r²SCAN+SOC predicts that conduction-band electrons in GaInO₆Te (#163) has a S (900 K, doping 1e+18 cm⁻³) of -461 μV/K, a S (900 K, doping 1e+19 cm⁻³) of -267 μV/K and a S (900 K, doping 1e+20 cm⁻³) of -104 μV/K. r2SCAN gives pre-perovskite lead(II) titanate (#87) a pressure derivative of the highest mode frequency of 4.8 cm-1/GPa, a Grüneisen parameter of the highest-frequency mode of 0.35, a minimum of −∂ln ω_i/∂ln V over modes with ω_i ≥ 50 cm-1 of -0.16 and a bulk modulus of 61 GPa. When PbTiO3 (tetragonal perovskite, P4mm) is measured, the bulk modulus is 82.4 GPa (Birch-Murnaghan fit, K0' assumed 4.0, X-ray diffraction compression). r²SCAN+SOC gives conduction-band electrons in C₄CaO₁₂Zn₃ (#155) a S (600 K, doping 1e+18 cm⁻³) of -654 μV/K, a S (600 K, doping 1e+19 cm⁻³) of -456 μV/K, a S (600 K, doping 1e+20 cm⁻³) of -262 μV/K and a S (600 K, doping 1e+21 cm⁻³) of -100 μV/K. r²SCAN and r²SCAN+rVV10 gives ScPS₄ (scandium thiophosphate) (#2) a static dielectric constant ε_0 of 8.7. r²SCAN+SOC gives electrons in Hg4Te3Se (Pmn21) (remark: The undoped crystal's own electrons and holes change the coefficient by 10 μV/K or more up to 10¹⁸ per cm³ at 300 K, up to 10¹⁹ at 600 K and up to 10¹⁹ at 900 K, and the second set's often at heavier doping and lower temperature too. Those values hang on the gap, and on giving electrons and holes the same relaxation time. r2SCAN usually makes a gap too narrow. HSE06 gives these bands no gap) a S (600 K, doping 1e+18 cm⁻³) of -75 μV/K, a S (600 K, doping 1e+19 cm⁻³) of -95 μV/K and a S (600 K, doping 1e+20 cm⁻³) of -44 μV/K. r²SCAN+SOC predicts that AsCdPSi (#9) has a thermoelectric power of the undoped crystal along its lowest-resistivity direction at 900 K of -180 μV/K, an undoped Seebeck coefficient along the second-best conducting direction at 900 K of -322 μV/K and a S (undoped, third-best conducting axis, 900 K) of -151 μV/K. r2SCAN predicts that O₇RuY₃ (#20) has a mean atomic volume of 12.9 Å³/atom. HSE06+SOC predicts that electrons in Ag2CdSiSe3S (Cm) has a max. power factor/τ (T = 300 K) of 1.6 ×10¹⁰ W/(m K² s), a max. power factor/τ (T = 600 K) of 4.5 ×10¹⁰ W/(m K² s) and a max. power factor/τ (T = 900 K) of 8.0 ×10¹⁰ W/(m K² s). HSE06+SOC predicts that holes in Ca2ZrTiSi2O10 (P-1) has a S (600 K, doping 1e+18 cm⁻³) of 783 μV/K, a S (600 K, doping 1e+19 cm⁻³) of 585 μV/K, a S (600 K, doping 1e+20 cm⁻³) of 388 μV/K and a S (600 K, doping 1e+21 cm⁻³) of 201 μV/K. r²SCAN+rVV10 and PBEsol+U gives CrPSe₄ (#12) a centre of the most intense infrared absorption band of 394 cm⁻¹, an integrated IR intensity (strongest peak) of 561 km/mol, an infrared intensity sum of 1258 km/mol and a max. polar LO freq. of 465 cm⁻¹. r²SCAN+rVV10 and r²SCAN gives Ag₂GeS₂Te (#44) a max. thickness-shear k² of 4.9 %, a largest thin-film piezoelectric coefficient e_31,f of 0.34 C m⁻² and a largest energy harvesting figure of merit e_31,f²/ε of 1.1 GPa. r2SCAN predicts that L10 MnPd (#123) has a total magnetic moment per atom of 0.00 μ_B/atom.